First-principles data

At the CCSD(T)//ωB97X-D3(BJ) level, the gas-phase ion-pair formation e⁻ + SiMe2(vinyl) → SiMe2⁺ + C2H3⁻ + e⁻ (remark: not checked against measurements) shows a thermochemical threshold energy at 0 K of 10.26 eV.
At the r²SCAN level, a pair made of a substitutional N impurity at the O site and H at an interstitial site in cubic Y<sub>2</sub>O<sub>3</sub> (most stable geometry for each charge state) (remark: the pair may not be bound; the supercell may bias an open shell's anisotropy; not checked against measurements) shows a lowest principal value of the elastic dipole (positive if it expands the crystal) (charge +3, Fermi level at the valence band top) of 4.3 eV, a middle principal value of the elastic dipole (positive if it expands the crystal) (charge +3, Fermi level at the valence band top) of 9.3 eV and a highest principal value of the elastic dipole (positive if it expands the crystal) (charge +3, Fermi level at the valence band top) of 14.3 eV.
According to optB88-vdW//r2SCAN+rVV10, the reaction Hf(MeCp)2Me(OMe) → Hf(MeCp)2(OMe)* + Me* (Hf(MeCp)2Me(OMe) = methoxo(methyl)bis(methylcyclopentadienyl)hafnium) at a full inhibitor layer of 3-hexyne (bound by hexyne → C6H9* + ½ H2; 3.2 per nm²) on Ru(0001) (clean surface) (slab cell with a surface area of 1.57 nm²) (remark: not checked against measurements; an unconfirmed saddle) has a transition-state energy (relative to the separated reactants) of 1.59 eV, an activation barrier (from the adsorbed state) of 2.53 eV and a shift of the transition-state energy by the inhibitor (inhibited less uninhibited surface, each at its best site) of 2.90 eV.
At the r2SCAN+rVV10//rev-vdW-DF2 level, the reaction IrCl* → Ir* + Cl* on Ir(111) precovered with 9.7 O per nm² (1.03 nm² cell) (remark: this method puts whole depositions too far uphill; the layer rearranges into a higher form than its reference, and a lower one may exist; the search may have missed a lower arrangement of the layer) shows a reaction energy (each species adsorbed separately) of 0.62 eV.
At the PBEsol level, Rh_4 on Si(111) terminated with 1 ML CH<sub>3</sub>, counted as one CH<sub>3</sub> per top Si atom (lowest-lying isomer found, unreacted with the support) (remark: the same calculation in r2SCAN+rVV10 missed its lab check; may include a change of the surface itself; an atom lies within the surface; includes the cost of raising sunken adatoms to the surface; rests on an intact structure that is metastable against reacting with the surface) shows a binding energy per atom against isolated adatoms (positive if bound) of -2.44 eV and an energy to detach one atom as an isolated adatom of -2.19 eV.
At the r2SCAN-D4//ωB97X-D3(BJ) level, the gas-phase ion-pair formation e⁻ + TaCl3(NMe2) → TaCl3⁺ + NMe2⁻ + e⁻ (remark: not checked against measurements) shows a thermochemical threshold energy at 0 K of 10.76 eV.
At the r2SCAN+rVV10 level, the reaction SiH3* → SiH2* + H* (further dissociation; following SiH4 → SiH3* + H*; the grafted Si is bonded to three W of the surface) on bare W(110) (1.13 nm² cell) shows a Bader charge of the reacting Si atom at the transition state of 0.90 e and a Bader charge of the reacting H atom at the transition state of -0.36 e.
According to B2GP-PLYP-D3(BJ)//ωB97X-D3(BJ), gaseous Ge(allyl)Cl3 (name: (allyl)trichlorogermane) (remark: not checked against measurements) has a vertical ionization energy of 9.88 eV, an adiabatic ionization energy of 9.27 eV, an adiabatic electron affinity of 1.30 eV and an anion vertical detachment energy of 3.12 eV.
At the B3LYP-D4/C-PCM with no outer waters level, [In(HCO<sub>3</sub>)(OH)(H<sub>2</sub>O)<sub>4</sub>]⁺(aq) (octahedral, singlet, ligand bound by 1 O, protonated at O; ligand, in any protonation state: carbonate) shows a bond length from In to the ligand's O of 2.159 Å, a bond length from In to hydroxide of 2.049 Å, a shortest bond length from In to water of 2.241 Å and a longest bond length from In to water of 2.272 Å.
According to r2SCAN + T-matrix and Boltzmann transport, a substitutional Cu impurity at the Ga site in GaAs (charge state -2, free-carrier scattering neglected, defect concentration 1 × 10²⁰ cm⁻³) (remark: this method missed its lab check on dopants that give free carriers; the defect's scattering is probably a little low; the change in the bonds probably reaches beyond the atoms calculated) has a lattice thermal conductivity at 300 K (with only the defect's force-constant change) of 34.3 W/(m K).
At the r2SCAN with half a core hole level, an O atom (neighbours Ga at 1.80 Å (which has 4 O), In at 2.13 Å (6 O), In at 2.14 Å (6 O)) in amorphous In-Ga-Zn oxide (In:Ga:Zn = 4:1:1) (defect-free, quenched sample 4, 1 eV broadening, energy scale calibrated to ZnO's measured peak) (remark: not checked against measurements; a learned potential made the glass) shows a peak cross-section of the O K-edge absorption (1st of 2 peaks) of 1.18 Mb and a peak cross-section of the O K-edge absorption (2nd of 2 peaks) of 1.13 Mb.
At the transition-state theory on rev-vdW-DF2//r2SCAN+rVV10 level, tetrakis(dimethylamido)hafnium adsorbed on a full inhibitor layer of trimethoxy(propyl)silane (bound by Si(nPr)(OMe)3 + H* → SiC5H13O2* + CH4O; 1.8 per nm²), less one molecule per cell, on TiN(111) ending in a complete oxygen layer at the would-be nitrogen sites, with every third O atom bonded to H (slab cell with a surface area of 1.62 nm²) (remark: not checked against measurements; with estimated vibrations) shows a Arrhenius activation energy of molecular desorption (250 °C) of 0.79 eV, a log10 of the rate constant of molecular desorption in s⁻¹ (150 °C) of 9.7, a log10 of the rate constant of molecular desorption in s⁻¹ (250 °C) of 11.5 and a log10 of the rate constant of molecular desorption in s⁻¹ (350 °C) of 12.7.
According to r2SCAN on HSE06 geometries, a vacancy of Ge next to a vacancy of Ge in diamond-cubic Ge in Fd-3m (at the measured lattice, charge -1, spin 1/2, about Cs symmetry, nucleus: Ge with 3 Ge at 2.48 to 2.50 Å, 3.42 Å from the atom with the most spin) (remark: this charge is never the stable one; may be spin-contaminated; the isotropic part lacks core polarization) has an isotropic ⁷³Ge hyperfine coupling a of -36.9 MHz and an axial ⁷³Ge hyperfine coupling b (A∥ = a + 2b) of -1.69 MHz.
At the r²SCAN level, a Zn atom (neighbours O at 1.97, 2.00, 2.09 and 2.19 Å; H at 1.82 Å; nearest metal In at 3.02 Å; 1.82 Å from the defect) at an O vacancy holding two H (charge 0; as two H on metals; the missing O was bonded to 1 In and 3 Zn; nearest metals Zn at 1.9 Å, Zn at 1.9 Å, In at 2.1 Å, Zn at 2.2 Å and In at 3.6 Å) in amorphous In-Ga-Zn oxide (In:Ga:Zn = 5:1:6) (remark: such values missed their lab check; a learned potential made the glass) shows a quadrupole coupling C_Q of ⁶⁷Zn of 23.0 MHz and a field-gradient asymmetry η of 0.56.
According to scalar-relativistic r2SCAN, an isolated pair of neutral S and Cd atoms (lowest electronic state found, positive if the Cd end is positive) has a dipole moment (1.2 Å apart) of 1.71 D, a dipole moment (1.3 Å apart) of 2.14 D, a dipole moment (1.4 Å apart) of 2.61 D, a dipole moment (1.5 Å apart) of 3.11 D, a dipole moment (1.6 Å apart) of 3.61 D and a dipole moment (1.8 Å apart) of 4.53 D.
According to PBEsol ΔSCF on r2SCAN+rVV10 geometries, a surface O atom (bonded to Si, and to N of the adsorbate; 0.1 Å below the adsorbate-free surface's top heavy atom) beside reacted NH (turned into NH2 (with H from the slab, on O)) on SiO<sub>2</sub>(101) (α-cristobalite, single SiOH: 4.9 nm⁻²) (surface coverage 0.61 nm⁻²) (remark: its lab check passed, but had no case like this; other products may be lower) has a core-level O 1s binding energy (from the vacuum level of the adsorbate-free surface, calibrated to one measured line) of 538.86 eV and a core-level O 1s binding-energy shift (relative to the substrate's own line) of 0.92 eV.
According to HSE06-D3(BJ)//r2SCAN+rVV10, the reaction Ru(EtCp)2 → C14H17Ru* + H* (by C-H scission, and then H2O leaves to the gas; Ru(EtCp)2 = bis(ethylcyclopentadienyl)ruthenium) at a full inhibitor layer of bis(dimethylamino)dimethylsilane (bound by SiMe2(NMe2)2 + H* → SiC4H12N* + C2H7N; 1.4 per nm²), less one molecule per cell, on Cu<sub>2</sub>O(100) surface bearing 5.6 bridging OH groups per nm², representing the native oxide of copper (slab cell with a surface area of 1.43 nm²) (remark: not checked against measurements) has a transition-state energy (relative to the separated reactants) of 0.38 eV, an activation barrier (from the adsorbed state) of 1.82 eV, a shift of the transition-state energy by the inhibitor (inhibited less uninhibited surface, each at its best site) of -0.06 eV, a reaction energy (from the separated reactants to the adsorbed products) of -0.01 eV and a reaction energy (from the separated reactants to the separated products) of -0.52 eV.
At the HISS level, F interstitial defect in amorphous InGaZnO<sub>4</sub>, cooling rate = 270 K/ps (fluoride site in the -1 state, F bound to 2 Ga (1.97, 2.03 Å), E<sub>F</sub> at the CB edge, ref. ½F<sub>2</sub>) (remark: a learned potential made the glass; not checked against measurements; one site in one model) shows a formation energy (charge -1) of -4.05 eV.
At the PBEsol (partly with r2SCAN force constants) + T-matrix and Boltzmann transport level, a substitutional Sn impurity at the P site in InP (charge state -1, free-carrier scattering neglected, defect concentration 1 × 10²⁰ cm⁻³) (remark: the same calculation in r2SCAN missed its lab check on dopants that give free carriers; the defect's scattering is probably a little low) shows a lattice thermal conductivity at 200 K of 29.9 W/(m K), a lattice thermal conductivity at 400 K of 16.2 W/(m K) and a lattice thermal conductivity at 600 K of 10.9 W/(m K).
According to harmonic transition-state theory on rev-vdW-DF2, the reaction CH3CH* → CH3* + CH* on Cu(111) (remark: this method missed its lab check on barriers) has a log10 of the forward rate constant in s⁻¹ (200 °C) of -1.1, a log10 of the forward rate constant in s⁻¹ (300 °C) of 1.3, a log10 of the forward rate constant in s⁻¹ (400 °C) of 3.0 and a log10 of the backward rate constant in s⁻¹ (300 °C, per site at unit coverages) of 7.7.
At the HSE06 level, Mg_Zn-H complex near the a-HfO<sub>2</sub>/a-InGaZn<sub>4</sub>O<sub>7</sub> interface (z = 2.3 Å into amorphous InGaZn<sub>4</sub>O<sub>7</sub>, with z = 0 at interface 1) (remark: one site in one model; not checked against measurements) shows a binding energy (positive if bound) relative to interstitial H 5.8 Å into the amorphous InGaZn4O7 (Fermi level at the VBM of amorphous InGaZn4O7) of 0.70 eV, a binding energy (positive if bound) relative to interstitial H 5.8 Å into the amorphous InGaZn4O7 (Fermi level at mid-gap of amorphous InGaZn4O7) of 0.70 eV and a binding energy (positive if bound) relative to interstitial H 5.8 Å into the amorphous InGaZn4O7 (Fermi level at the CBM of amorphous InGaZn4O7) of 0.70 eV.
According to B2GP-PLYP-D3(BJ)//ωB97X-D3(BJ), dissociative ionization of gaseous SiCl(OSiH<sub>3</sub>) into Si(OSiH<sub>3</sub>) + Cl⁺ + 2 e⁻ by electron impact (remark: not checked against measurements) has a thermochemical threshold energy at 0 K of 17.48 eV.
According to rev-vdW-DF2, a MoSe<sub>2</sub>/WSe<sub>2</sub>/MoSe<sub>2</sub> trilayer with AbA BaB AbA stacking (bottom-up stacking notation, uppercase anions, strained into a commensurate 1×1 cell) (remark: not checked against measurements) has a valence band maximum relative to the vacuum above of -5.211 eV and a conduction band minimum relative to the vacuum above of -4.186 eV.
At the PBEsol ΔSCF on HSE06 geometries level, an O atom (bonded to 1 Al at 1.84 Å, 1 Zn at 2.04 Å and 2 In at 2.23 to 2.49 Å; 3.9 Å from the defect's centre; 0.2 Å into the amorphous InGaZn4O7 from the interface) at an O vacancy with added 2 F (charge 0; 0.9 Å into the amorphous Al2O3 from the interface) in a stack of a-Al<sub>2</sub>O<sub>3</sub> on a-InGaZn<sub>4</sub>O<sub>7</sub> (remark: atoms' shifts narrowly missed their lab check; one small model of the interface) shows a core-level O 1s binding-energy shift (relative to the same atom without the defect) of 0.19 eV, an initial-state part of the O 1s shift (relative to the same atom without the defect) of 0.29 eV and a final-state (screening) part of the O 1s shift (relative to the same atom without the defect) of -0.10 eV.
According to r2SCAN on r2SCAN+rVV10 geometries, a surface F atom (bonded to Al; 0.2 Å below the adsorbate-free surface's top heavy atom) beside reacted HCl (split into Cl (on Al) and H (on F)) on AlN(0001) surface with three F atoms per four surface Al atoms (surface coverage 1.00 nm⁻²) (remark: the slab has an unscreened polarization field; other products may be lower) has a Bader charge of F (ground state) of -0.87 e and a Bader charge of F (with the core hole, counting its charge) of -0.03 e.
At the r²SCAN level, InGaZnO4 (R3m) with W on 25% of the Ga sites (3.1×10²¹ cm⁻³) (crystal with Ga and Zn in separate layers, periodic array of neutral dopants, at the undoped r2SCAN lattice, site symmetry m, no spin-orbit coupling) (remark: not checked against measurements; another form is close in energy, and other methods may prefer it; its carriers are neither clearly free nor bound) shows a shift of the valence band edge on doping (aligned at the host's cores) of -0.122 eV, a spectral weight kept by the valence band edge of 92 %, a share of the valence band edge on W of 1.1 % and a spin splitting of the valence band edge (minority minus majority) of 0.049 eV.
According to r²SCAN, an O atom (bonded to 3 Ga; 3.69 Å from the defect) at interstitial H (charge -1; as a hydroxyl; nearest metals Ga at 2.6 Å, Ga at 2.6 Å, In at 2.8 Å, Ga at 3.1 Å and Ga at 3.1 Å) in amorphous indium-gallium oxide (1:5 In:Ga) (remark: not checked against measurements; a learned potential made the glass; metals trap two of the electrons, and in HSE06 such forms are almost never as stable as charge +1; without the cell's charged background, about 0.2 eV higher per unit of positive charge; with the core hole its sign may differ) has an initial-state O 1s binding-energy shift (relative to its element's mean in the defect-free film) of 0.46 eV and an initial-state O 1s binding-energy shift (relative to the same atom without the defect) of 0.12 eV.
According to r2SCAN+rVV10, polar orthorhombic (Pca21) HfO2 with Sn on 6.25% of the cation sites and uncompensated vacancies on 1.56% of the O sites (stress-free, one quasi-random Hf30Sn2O63 cell) (remark: not checked against measurements) has a mean static permittivity (at fixed strain) of 21.4, a mean optical permittivity of 4.82, a static permittivity along the long axis a (at fixed strain) of 19.1, a static permittivity along b (at fixed strain) of 22.7 and a static permittivity along the polar axis c (at fixed strain) of 22.5.
At the RPBE//rev-vdW-DF2 level, the reaction Mo(CH3)Cl3* → MoCl3* + CH3* on Mo(111) (remark: only an estimate, as no saddle converged; further bonds break past the saddle; the top lies below the separated reactants or products) shows an activation barrier from the adsorbed reactant of -0.03 eV.
At the r2SCAN+rVV10 level, a CuInP2S6-type monolayer of CuInP2Se6 (relaxed from a polar start, dipole pointing up) (remark: not checked against measurements; another form is lower than the polar one) shows a thickness between its outer atomic planes of 3.50 Å, an out-of-plane 2D polarization (positive upward) of 3.310 pC/m and an electrostatic potential step (vacuum above minus below) of 0.374 V.
At the LAK on r2SCAN geometries level, an O atom (bonded to 3 In and 1 Zn; to 2 In and 2 Zn without the defect; 3.59 Å from the defect) at an O vacancy (charge +2; the missing O was bonded to 3 In and 1 Zn; nearest metals In at 2.1 Å, In at 2.2 Å, Zn at 2.4 Å, In at 2.8 Å and Zn at 3.5 Å) in amorphous In-Ga-Zn oxide (In:Ga:Zn = 1:1:2) (remark: such values missed their lab check; a learned potential made the glass; includes a lasting rearrangement of the glass) shows a quadrupole coupling C_Q of ¹⁷O of 2.03 MHz.
At the ωB97M-V//ωB97X-D3(BJ) level, the dissociation of BO<sub>2</sub> into BO and O in the gas phase (remark: not checked against measurements) shows a bond dissociation energy at 0 K of 5.67 eV.